Calculated properties

Within PBEsol+DMFT, a neutral Ti antisite on the Al site (Ti_Al) in Ti2CuAl3 (P63/mmc) (36-atom cell) is found to have a largest long-lived d-shell local moment in the paramagnetic state of 0.439 μ_B and a maximum instantaneous local moment of a d shell of 1.697 μ_B. Co3Pd (P-6m2) was studied in PBEsol+DMFT, where its largest long-lived d-shell local moment in the paramagnetic state equals 1.087 μ_B, its maximum instantaneous local moment of a d shell equals 1.713 μ_B and its quasiparticle mass enhancement factor m*/mb equals 2.658. Within PBEsol+DMFT, a neutral O self-interstitial (O_i) in Sr2FeAs2O6 (C2/m) (33-atom cell) is found to have a largest long-lived d-shell local moment in the paramagnetic state of 3.867 μ_B and a maximum instantaneous local moment of a d shell of 3.887 μ_B. Sb substituting for Se (next to 1 Sn and 2 Ta) in VSn2TaSe8 (P2/m) (1 in 16) was studied in PBEsol+DMFT, where its largest long-lived d-shell local moment in the paramagnetic state equals 1.953 μ_B and its maximum instantaneous local moment of a d shell equals 2.418 μ_B. NdCo2B2 (I4/mmm) was studied in PBEsol+DMFT, where its largest long-lived d-shell local moment in the paramagnetic state equals 0.029 μ_B, its maximum instantaneous local moment of a d shell equals 1.411 μ_B and its quasiparticle mass enhancement factor m*/mb equals 1.146. Within PBEsol+DMFT, a (0001) film of CoCu4 (about 10 Å thick ({111} on the underlying cubic axes)) is found to have a largest long-lived d-shell local moment in the paramagnetic state of 0.997 μ_B, a maximum instantaneous local moment of a d shell of 1.653 μ_B and a quasiparticle mass enhancement factor m*/mb of 2.656. Pt substituting for Co in Fe3CoP4 (Pm) (1 in 4) was studied in PBEsol+DMFT, where its largest long-lived d-shell local moment in the paramagnetic state equals 0.270 μ_B and its maximum instantaneous local moment of a d shell equals 1.635 μ_B. The neutral Mg vacancy (V_Mg) in Mg2NiAl3 (P63/mmc) (36-atom cell) was studied in PBEsol+DMFT, where its largest long-lived d-shell local moment in the paramagnetic state equals 0.024 μ_B and its maximum instantaneous local moment of a d shell equals 0.938 μ_B. Zr replacing Ti (Zr_Ti) in Co2TiO4 (Imma) (1 in 4) was studied in PBEsol+DMFT (remark: not the ground state), where its largest long-lived d-shell local moment in the paramagnetic state equals 2.863 μ_B and its maximum instantaneous local moment of a d shell equals 2.889 μ_B. W substituting for Cr in CrPd2Au (P4/mmm) (1 in 8) was studied in PBEsol+DMFT, where its largest long-lived d-shell local moment in the paramagnetic state equals 4.389 μ_B and its maximum instantaneous local moment of a d shell equals 4.467 μ_B. W replacing Ta (W_Ta) in TiTaRuCo (Pmmm) (1 in 8) was studied in PBEsol+DMFT, where its largest long-lived d-shell local moment in the paramagnetic state equals 0.930 μ_B and its maximum instantaneous local moment of a d shell equals 1.603 μ_B. ZrTiNb2I12 (C2/m) was studied in PBEsol+DMFT, where its largest long-lived d-shell local moment in the paramagnetic state equals 1.828 μ_B and its maximum instantaneous local moment of a d shell equals 2.311 μ_B. A neutral Sn antisite on the Ti site (Sn_Ti) (site 2 of 2) in ZrTi2SnS8 (P2/m) (24-atom cell) was studied in PBEsol+DMFT, where its largest long-lived d-shell local moment in the paramagnetic state equals 0.046 μ_B and its maximum instantaneous local moment of a d shell equals 1.418 μ_B. Within PBEsol+DMFT, the neutral Li vacancy (V_Li) in LiNbIrAl (F-43m) (32-atom cell) is found to have a largest long-lived d-shell local moment in the paramagnetic state of 0.049 μ_B and a maximum instantaneous local moment of a d shell of 1.725 μ_B. The (100) surface of SrNi2P2 (I4/mmm) (7.8 Å film) was studied in PBEsol+DMFT, where its largest long-lived d-shell local moment in the paramagnetic state equals 0.092 μ_B, its maximum instantaneous local moment of a d shell equals 0.997 μ_B and its quasiparticle mass enhancement factor m*/mb equals 1.231. Within PBEsol+DMFT, Co3Si (P63/mmc) is found to have a largest long-lived d-shell local moment in the paramagnetic state of 0.270 μ_B and a maximum instantaneous local moment of a d shell of 1.433 μ_B. Mn substituting for Ni in Fe2Ir9Ni (P4/mmm) (1 in 4) was studied in PBEsol+DMFT, where its largest long-lived d-shell local moment in the paramagnetic state equals 0.871 μ_B and its maximum instantaneous local moment of a d shell equals 2.285 μ_B. Fe5Sb2As2 (Imm2) was studied in PBEsol+DMFT, where its largest long-lived d-shell local moment in the paramagnetic state equals 2.112 μ_B and its maximum instantaneous local moment of a d shell equals 2.501 μ_B. HfZrV2Se8 (C2/m) was studied in PBEsol+DMFT, where its largest long-lived d-shell local moment in the paramagnetic state equals 1.108 μ_B, its maximum instantaneous local moment of a d shell equals 2.031 μ_B and its quasiparticle mass enhancement factor m*/mb equals 1.943. hexagonal NiSe (P63/mmc) was studied in PBEsol+DMFT, where its largest long-lived d-shell local moment in the paramagnetic state equals 0.175 μ_B, its maximum instantaneous local moment of a d shell equals 1.058 μ_B and its quasiparticle mass enhancement factor m*/mb equals 1.505. Within PBEsol+DMFT, Ge replacing Si (Ge_Si) (next to 9 Ir and 1 Ni) in Ir3NiSi2 (Pmc21) (1 in 8) is found to have a largest long-lived d-shell local moment in the paramagnetic state of 0.133 μ_B and a maximum instantaneous local moment of a d shell of 1.007 μ_B. A (0001) film of Sc3Rh2 (about 11 Å thick, with Lu for the outermost Sc) was studied in PBEsol+DMFT, where its largest long-lived d-shell local moment in the paramagnetic state equals 0.014 μ_B, its maximum instantaneous local moment of a d shell equals 1.165 μ_B and its quasiparticle mass enhancement factor m*/mb equals 1.007. Within PBEsol+DMFT, YCu2O4 (I41/a) is found to have a largest long-lived d-shell local moment in the paramagnetic state of 0.325 μ_B, a maximum instantaneous local moment of a d shell of 0.864 μ_B and a quasiparticle mass enhancement factor m*/mb of 2.114. Within PBEsol+DMFT, a (001) film of NiCu (about 12 Å thick) is found to have a largest long-lived d-shell local moment in the paramagnetic state of 0.713 μ_B, a maximum instantaneous local moment of a d shell of 1.022 μ_B and a quasiparticle mass enhancement factor m*/mb of 4.106. Ge substituting for Fe in FeCo2Ga (Fm-3m) (1 in 8) was studied in PBEsol+DMFT, where its largest long-lived d-shell local moment in the paramagnetic state equals 2.607 μ_B and its maximum instantaneous local moment of a d shell equals 2.804 μ_B. A (110) film of WNi2 (about 11 Å thick ({111} on the underlying cubic axes), with Fe for the outermost Ni) was studied in PBEsol+DMFT, where its largest long-lived d-shell local moment in the paramagnetic state equals 1.080 μ_B, its maximum instantaneous local moment of a d shell equals 2.076 μ_B and its quasiparticle mass enhancement factor m*/mb equals 2.044. Sn replacing Al (Sn_Al) in Ca2MnAlO5 (Cm) (1 in 4) was studied in PBEsol+DMFT, where its largest long-lived d-shell local moment in the paramagnetic state equals 4.259 μ_B and its maximum instantaneous local moment of a d shell equals 4.342 μ_B. Cd replacing Co (Cd_Co) in L21 FeCo2Ge (1 in 16) was studied in PBEsol+DMFT, where its largest long-lived d-shell local moment in the paramagnetic state equals 2.560 μ_B and its maximum instantaneous local moment of a d shell equals 2.749 μ_B. Within PBEsol+DMFT, K2CuAuCl2Br4 (I4/mmm) is found to have a largest long-lived d-shell local moment in the paramagnetic state of 0.000 μ_B and a maximum instantaneous local moment of a d shell of 0.261 μ_B. Within PBEsol+DMFT, CrPt (P4/mmm) (remark: not the ground state) is found to have a largest long-lived d-shell local moment in the paramagnetic state of 1.541 μ_B, a maximum instantaneous local moment of a d shell of 2.559 μ_B and a quasiparticle mass enhancement factor m*/mb of 2.809. A neutral Cr vacancy (site 3 of 3) in Cr5S8 (C2/m) (26-atom cell) was studied in PBEsol+DMFT (remark: not the ground state), where its largest long-lived d-shell local moment in the paramagnetic state equals 2.717 μ_B and its maximum instantaneous local moment of a d shell equals 3.051 μ_B. A (100)-oriented surface of Rh2O3(II)-type Fe2O3 (3.4 Å film) was studied in PBEsol+DMFT, where its largest long-lived d-shell local moment in the paramagnetic state equals 4.674 μ_B and its maximum instantaneous local moment of a d shell equals 4.704 μ_B.